Computed values

ωB97X-D3(BJ) gives the gas-phase protolysis Ir(MeCp)(cod) + HI → Ir(cod)I + MeCpH (MeCpH: 1-methylcyclopentadiene, cod: 1,5-cyclooctadiene) a reaction entropy at 298 K and 1 bar of 53.8 J/(mol K) and a zero-point contribution to the reaction enthalpy of 9.3 kJ/mol.

LAK on r2SCAN geometries gives an O atom (neighbours Ga at 1.84 Å (which has 3 O), Ga at 1.88 Å (4 O), Ga at 2.01 Å (5 O); 3.0 Å from the defect) at an O vacancy (charge +1; the missing O was bonded to 3 Ga; nearest metals Ga at 2.0 Å, Ga at 2.1 Å, Ga at 2.4 Å, Ga at 2.8 Å and Ga at 3.3 Å) in non-crystalline In-Ga oxide of metal composition In:Ga = 1:2 (remark: not checked against measurements; a learned potential made the glass; this form is never the stable one in HSE06) an isotropic ¹⁷O hyperfine coupling of -43.4 MHz, a principal ¹⁷O hyperfine value (smallest in size) of -35.0 MHz, a principal ¹⁷O hyperfine value (middle in size) of -35.5 MHz and a principal ¹⁷O hyperfine value (largest in size) of -59.6 MHz.

RPBE//rev-vdW-DF2 gives an adlayer of CN on Si-terminated HfSi(210) (axes b < c < a) (1.07 nm² cell) (remark: not checked against measurements) a mean formation energy per adsorbate (0.9 per nm², against CH4(g), NH3(g) and H2(g)) of 2.55 eV, a mean formation energy per adsorbate (1.9 per nm², against CH4(g), NH3(g) and H2(g)) of 2.52 eV, a mean formation energy per adsorbate (3.7 per nm², against CH4(g), NH3(g) and H2(g)) of 2.57 eV, a mean formation energy per adsorbate (5.6 per nm², against CH4(g), NH3(g) and H2(g)) of 2.76 eV and a mean formation energy per adsorbate (13.1 per nm², against CH4(g), NH3(g) and H2(g)) of 3.94 eV.

ωB97M-V//PBE0-D3(BJ) predicts that the gas-phase reaction AlH3 + HF → AlH2F + H2 (remark: not checked against measurements; the reactants first form a complex; the barrier from the reactants' complex may be much higher) has an activation enthalpy at 298 K (one step, from separated reactants) of -35.5 kJ/mol, a Gibbs energy of activation at 298 K and 1 bar (one step, from separated reactants) of 1 kJ/mol, a Gibbs energy of activation at 500 K and 1 bar (one step, from separated reactants) of 26 kJ/mol and a Gibbs energy of activation at 700 K and 1 bar (one step, from separated reactants) of 52 kJ/mol.

r2SCAN gives full-Heusler Ni2HfSn [Fm-3m] (DFT-r2SCAN optimised crystal structure) a ballistic conductance per area (across the (001) plane) of 0.529 ×10¹⁵ S/m², a ballistic conductance per area (across the (110) plane) of 0.545 ×10¹⁵ S/m² and a ballistic conductance per area (across the (111) plane) of 0.571 ×10¹⁵ S/m².

r2SCAN+rVV10//rev-vdW-DF2 predicts that an adsorbed SiH layer on the Si-terminated (021) surface of C49-phase TiSi2 (lattice constants a < c < b) (periodic surface cell of 1.36 square nanometres) (remark: not checked against measurements) has a mean formation energy per adsorbate (11.8 per nm², against SiH4(g) and H2(g)) of -0.31 eV and a mean formation energy per adsorbate (12.5 per nm², against SiH4(g) and H2(g)) of -0.26 eV.

RPBE predicts that the asymmetric 43.1° grain boundary (3 -15 5)/(13 -9 3) (Σ37) in CsCl-type RuAl (remark: not checked against measurements) has a grain boundary energy of 1.55 J/m².

r2SCAN on r2SCAN+rVV10 geometries gives the reaction Si-CH3 + HF → Si-F + CH4 of one molecule with one Si-CH3 bond in OSG (SiCOH) with one methyl group per three Si atoms (modeled as Si30C10O55H30) (for one representative 1.83 Å Si–C bond, attacked Si coordinated by 3 O and 1 C, leaving C by 3 H and 1 Si, at 110°, 110° and 112° to the breaking bond) (remark: not checked against measurements; the glass is a bond-switching model) an energy of the molecule beside the bond before it reacts (relative to the free gas and the empty glass) of -0.36 eV.

r2SCAN+rVV10 on rescaled rev-vdW-DF2 geometries predicts that one Br atom filling a monovacancy 4.5 Å beneath the Ti(0001) surface (remark: the same calculation in rev-vdW-DF2 missed its lab check on pure metals; magnetic, but relaxed without spin) has a substitution energy (Br taken from gaseous HBr minus ½ H2, Ti returned to solid Ti) of 0.99 eV.

r2SCAN+rVV10//rev-vdW-DF2 gives *CH3C(O)CHC(CH2)O → *CH3CCHC(CH2)O + *O on the Ni/Si-terminated NiSi(111) facet (remark: the same calculation in rev-vdW-DF2 missed its lab check; the barrier may be far too high, as the path may not begin at the reactant's lowest pose) an activation barrier from the adsorbed reactant of 0.78 eV.

r2SCAN+rVV10 on rescaled rev-vdW-DF2 geometries gives the Si-terminated PtSi(011) surface with one Si atom at 1.9 Å depth replaced by Hf (lattice parameters b < a < c) (remark: the same calculation in rev-vdW-DF2 missed its lab check on pure metals) a substitution energy (Hf taken from solid Hf, Si returned to solid Si) of 0.19 eV and a segregation energy (from the like site 5.1 Å deep, negative if this site is favored) of 0.06 eV.

transition-state theory on ωB97M-V//r2SCAN+rVV10 with a CCSD(T) cluster correction gives the reaction Si3H8(g) + H* → SiH3* + Si2H6(g) (exchange with a surface group; the molecule's Si atom gives one of its own H atoms to the leaving group, and takes the surface's) at a surface Si atom on H/Si(111) (1.15 nm² simulation cell) (remark: not checked against measurements; a higher saddle may lie on the way) a log10 of the rate constant of crossing the barrier in s⁻¹ (from the adsorbed state, 800 °C) of 3.7 and a log10 of the rate constant of crossing the barrier in s⁻¹ (from the adsorbed state, 1000 °C) of 5.1.

optB88-vdW//rev-vdW-DF2 predicts that the reaction Ti(N(CH3)2)2Cl* + AlH(CH3)2Cl* → Ti(N(CH3)2)2(CH3)Cl* + AlH(CH3)Cl* on Al-terminated γ-TiAl(110) (remark: the same calculation in rev-vdW-DF2 missed its lab check; a bond is so stretched that an adsorbate may be little more than its pieces; a lower path, on which other bonds change too, may exist; the barrier may be far too high, as the path may not begin at the reactant's lowest pose) has an activation barrier from the separately adsorbed reactants of 1.34 eV.

rev-vdW-DF2 gives the dissociation step *Al(CH3)2Br → *Al(CH3)Br + *CH3 on the (321) facet of Mo (remark: the saddle is mainly another motion than the bond's breaking; further bonds break past the saddle) a Al-C distance in the transition state (breaking bond) of 2.00 Å, a magnitude of the transition state's imaginary frequency (rigid slab) of 49 cm-1, a net Bader charge on the adsorbate in the transition state of -0.32 e and a zero-point correction to the forward barrier of 0.00 eV.

r2SCAN+rVV10 gives a substrate-free Hf0.5Zr0.5O2 film 6 cation layers thick, cut parallel to the (100) plane of the non-polar Pbcn crystal (Miller indices referred to a 4.9 × 5.7 × 5.2 Å cell, alternating Hf and Zr planes, 1 H2O adsorbed per 30 Å² cell on each surface) (remark: the same calculation in HSE06 missed its lab check; sensitive to the arrangement of H; the k-mesh can miss a band edge) an ionisation energy (from the bulk band edge, mean of both faces) of 7.17 eV.

PBE0-D3(BJ)//ωB97X-D3(BJ) gives gaseous CHF=CF (name: 1,2-difluorovinyl radical) (remark: a ground state's spin is unsure) an adiabatic ionization energy of 9.82 eV.